Calculated properties

According to PET-OMat-S (machine-learned potential), YCoAl2 [Cmcm] (+0.5% uniaxial strain along [100]) (remark: without LO-TO splitting) has an ω$_{max}$(Γ) of 336 1/cm.
At the PET-OMAD-S (machine-learned potential) level, Ca2Pt3Rh [R-3m] (remark: without LO-TO splitting) shows an ω$_{max}$(Γ) of 243 1/cm.
At the r2SCAN level, NbGa [Cmcm] (remark: without LO-TO splitting) shows an ω$_{max}$(Γ) of 301 1/cm.
According to SevenNet-l3i5 (machine-learned potential), Cr$_3$Ru [Immm, orthorhombic] (remark: without LO-TO splitting) has an ω$_{max}$(Γ) of 303 1/cm.